DFT results

[MACE-MPA-0 (machine-learned potential)] AsGa3Sb2 (space group I-4m2, No. 119), under biaxial strain of +4.5% in the (001) plane, other dimensions fixed: elastic strain energy = 35.16 meV atom⁻¹, mean biaxial stress (tension positive) = 4.124 GPa